{"compound": "trigonal Ti3MnGa2C2", "space_group": "P3m1, #156", "method": "DFT (r2SCAN)", "total magnetic moment per atom [μB per atom]": 0.00}
{"compound": "tetragonal CsBa2Mn2F11", "space_group": "I4/mmm, #139", "method": "r2SCAN+U", "total magnetic moment per atom [μB per atom]": 0.00}